{"compound": "Ga₂AlNP₂(100) surface", "space_group": "#119", "system": "3.6 Å film", "method": "r2SCAN", "E_vac − E_CBM [eV]": 3.92}
{"compound": "Ti₃VC₂P₂", "space_group": "#156", "method": "HSE06", "computed Eg [eV]": 0.00}
{"compound": "Zr2AgAl2", "space_group": "P4/mbm", "method": "HISS", "density of states within about 0.2 eV of the Fermi energy [states/eV per atom]": 0.292}
{"compound": "CoSnF₆", "space_group": "#148", "system": "Cu_{Co} center, 1 in 4", "method": "PBEsol+DMFT", "largest screened d-shell local moment in the paramagnetic phase [Bohr magnetons]": 2.920, "largest equal-time local magnetic moment of any d shell [Bohr magnetons]": 2.934}
{"compound": "Ag₇Cu₂", "space_group": "#12", "system": "neutral V_{Ag} center (site 2 of 4), 36-atom cell", "method": "PBEsol", "density of states within about 0.4 eV of the Fermi energy [states/eV per atom]": 0.295}
{"compound": "Au₄Al(010) surface", "space_group": "#65", "system": "19.5 Å film", "method": "optB86b-vdW", "remark": "doubtful: it includes the strain energy of another functional's geometry", "surface energy [J m⁻²]": 1.18}
{"compound": "ordered Sn₀.₁₈₇₅Ge₀.₁₈₇₅Si₀.₆₂₅", "space_group": "#8", "system": "In_{Ge} center (site 1 of 3), 1 in 6", "method": "PBEsol", "density of states within about 0.4 eV of the Fermi energy [states/eV per atom]": 0.105}
{"compound": "Fe4Cu3CdO12", "space_group": "Im-3", "system": "neutral Cu-on-Fe antisite, 40-atom cell", "method": "r2SCAN", "remark": "doubtful", "density of states within about 0.4 eV of the Fermi energy [states/eV per atom]": 0.262, "near-EF spin polarization [%]": -18.75, "net spin magnetic moment per cell [Bohr magnetons]": 21.16, "maximum atom-resolved spin moment [Bohr magnetons]": 3.758}
{"compound": "InAlBP₃(010) surface", "space_group": "#44", "system": "9.2 Å film", "method": "LDA", "work function Φ [eV]": 5.03}
{"compound": "K₂CuP", "space_group": "#63", "system": "neutral Cuᵢ center, 32-atom cell, from the pure elements", "method": "r2SCAN+D3(BJ)", "formation energy [eV]": 2.77}
{"compound": "ordered Cd₀.₂₅Zn₀.₇₅Se", "space_group": "#115", "system": "S_{Se} center (next to 4 Zn), 1 in 16", "method": "vdW-DF2", "remark": "doubtful: it includes the strain energy of another functional's geometry", "substitutional energy [eV]": -0.36}
{"compound": "MnBiO₄(110) surface", "space_group": "#141", "system": "7.7 Å film", "method": "r2SCAN", "work function Φ [eV]": 6.04}
{"compound": "RhAuIn₄(101) surface", "space_group": "#123", "system": "11.1 Å film", "method": "r2SCAN+SOC", "work function Φ [eV]": 4.11}
{"compound": "ordered YSc₀.₇₅In₀.₂₅N₂", "space_group": "#10", "method": "HSE06", "computed width of the largest electronic gap close to EF [eV]": 1.392, "computed HOMO-LUMO gap [eV]": 1.392}
{"compound": "ordered Al₀.₇₅Ga₀.₂₅P₀.₂₅As₀.₅Sb₀.₂₅", "space_group": "#1", "method": "GFN1-xTB (tight binding)", "isotropic aggregate VP [km s⁻¹]": 4.948, "vt (polycrystal) [km s⁻¹]": 2.598, "θD from the mean sound velocity [K]": 304.7}
{"compound": "VW₅N₆", "space_group": "#187", "system": "C_{N} center (site 1 of 3), 1 in 24", "method": "HSE06", "density of states within about 0.4 eV of the Fermi energy [states/eV per atom]": 0.400}
{"compound": "CuAuO2", "space_group": "P63/mmc", "system": "(10-10) surface, 7.7 Å film", "method": "optPBE-vdW", "remark": "doubtful: it includes the strain energy of another functional's geometry", "surface energy [J m⁻²]": 0.29}
{"compound": "ordered Cs₀.₅K₀.₅ClF", "space_group": "#107", "system": "Ba_{Cs} center, 1 in 5", "method": "BEEF-vdW", "net spin magnetic moment per cell [Bohr magnetons]": 1, "maximum atom-resolved spin moment [Bohr magnetons]": 0.398}
{"compound": "HfZrCN", "space_group": "P3m1", "system": "neutral Hf-on-Zr antisite (site 2 of 3), 36-atom cell", "method": "PBEsol", "density of states within about 0.4 eV of the Fermi energy [states/eV per atom]": 0.230}
{"compound": "YTiNO₂", "space_group": "#24", "system": "C_{N} center, 1 in 8", "method": "HSE06", "computed width of the largest electronic gap close to EF [eV]": 1.247, "computed HOMO-LUMO gap [eV]": 1.247, "net spin magnetic moment per cell [Bohr magnetons]": 1, "maximum atom-resolved spin moment [Bohr magnetons]": 0.421}
{"compound": "Pd₉Te₁₆N₂", "space_group": "#12", "system": "close pair", "method": "rev-vdW-DF2", "remark": "doubtful: it includes the strain energy of another functional's geometry", "energy change ΔE on forming the pair from isolated defects [eV]": -0.499}
{"compound": "MgSc₆SnN₈", "space_group": "#111", "system": "Nb_{Sn} center, 1 in 4", "method": "r2SCAN+D3(BJ)-ATM", "computed width of the largest electronic gap close to EF [eV]": 2.322, "computed HOMO-LUMO gap [eV]": 0.000}
{"compound": "Mg₂AgF₅", "space_group": "#63", "method": "r2SCAN", "length of lattice vector a [Å]": 3.897, "unit cell dimension b [Å]": 10.14, "c-axis lattice parameter [Å]": 10.01}
{"compound": "Pb₃Sn₂S₂Te₃", "space_group": "#8", "system": "In_{Sn} center (next to 3 S and 3 Te), 1 in 6", "method": "PBEsol", "remark": "doubtful", "substitutional energy [eV]": 0.35}
{"compound": "Li₁₂Ta₃BiO₁₆", "space_group": "#160", "method": "r2SCAN", "mean atomic volume [Å^3/atom]": 9.5}
{"compound": "SrMoO₄(001) surface", "space_group": "#14", "system": "3.5 Å film", "method": "r2SCAN", "E_vac − E_VBM [eV]": 7.47}
{"compound": "Ta₄V₄Ga₃Ge", "space_group": "#10", "method": "PET-OMat-S (machine-learned potential)", "bulk modulus [GPa]": 180}
{"compound": "V₇Sn(100) surface", "space_group": "#139", "system": "6.4 Å film", "method": "PBEsol", "surface energy [J m⁻²]": 2.46}
{"compound": "Y₄ScSe₇", "space_group": "#8", "method": "HSE03", "density of states within about 0.4 eV of the Fermi energy [states/eV per atom]": 0.164}
{"compound": "Ti₅C₄O(001) surface", "space_group": "#71", "system": "15.2 Å film", "method": "HSE06", "remark": "doubtful: it includes the strain energy of another functional's geometry", "surface energy [J m⁻²]": 3.66}
{"compound": "H₂MnPCO₆", "space_group": "#12", "system": "As_{P} center, 1 in 4", "method": "LDA", "net spin magnetic moment per cell [Bohr magnetons]": 20, "maximum atom-resolved spin moment [Bohr magnetons]": 4.822}
{"compound": "MnGaGe", "space_group": "I4/mmm", "lab value": "MnGaGe (Cu2Sb type, P4/nmm): ordered moment = 1.66 μB (for Mn, M(I) site)", "method": "PBEsol", "second-order elastic constant C13 [GPa]": 79.32, "second-order elastic constant C33 [GPa]": 260.5, "second-order elastic constant C44 [GPa]": 83.96, "maximum atom-resolved spin moment [Bohr magnetons]": 1.754, "Poisson's ratio νH in the Hill approximation": 0.282, "isotropic aggregate VP [km s⁻¹]": 5.417}